formula & space group & method & result \\
\hline
CInNi₂Ru & P4/mmm, no. 123 & r²SCAN & average QTAIM charge of Ni 0.20 e; average QTAIM charge of Ru 0.02 e; average QTAIM charge of In 0.62 e; average QTAIM charge of C -1.04 e \\
PdZn₂Zr & Cmcm, no. 63 & r²SCAN & real permittivity ε′ at 633 nm -1.1; imaginary part of the relative permittivity at 633 nm 20 \\
Ag₃FeO₄ & I4̄2m, no. 121 & r2SCAN+U & reflectivity at 450 nm 15 %; reflectivity at 550 nm 7 %; reflectivity at 633 nm 4 %; reflectivity at 650 nm 5 % \\
Br₅K₂Pu & Pnma, no. 62 & r2SCAN+U & average QTAIM atomic volume of K 21.8 Å^3; average QTAIM atomic volume of Pu 21.4 Å^3; average QTAIM atomic volume of Br 39.0 Å^3 \\